Computed values

At the HSE06 on r2SCAN geometries level, a hydroxyl's H at interstitial H (charge +1) in amorphous InGaZnO₄ generated with a cooling rate of 3 K/ps (remark: such values missed their lab check, which had only other elements; a learned potential made the glass; some sites include a lasting rearrangement of the glass) shows a size of the quadrupole coupling C_Q of ²H (mean over the 3 sites where its O is bonded to 1 In, 1 Ga and 1 Zn) of 0.237 MHz, a magnitude of the ²H NQCC C_Q, 3-site average for O–H groups bound through O to 1 In and 1 Zn of 0.243 MHz and a magnitude of the ²H NQCC C_Q, 4-site average for O–H groups bound through O to 1 In and 2 Zn of 0.221 MHz.